Calculated properties

## FeCr(PO4)2 (space group P21/m)
r2SCAN+U results
ρ_calc: 3.73 g cm⁻³
energy relative to the most stable decomposition products: 17 meV/atom

## jadeite (NaAlSi2O6)
r²SCAN results
lattice thermal conductivity along the most conductive direction at 300 K (BTE, r2SCAN): 12.31 W m⁻¹ K⁻¹